DFT results

vacancy on an O site with F incorporated, near the interface of Al2O3 on InP(001) with In termination, 0.1 Å into the amorphous Al2O3 from interface 1, the upper cation-terminated (001) face of InP against Al2O3 by HSE06 hybrid DFT (remark: one site in one model; shallow levels aren't counted; includes a wider rearrangement of the stack) → sole stable charge state within the InP band gap 1 e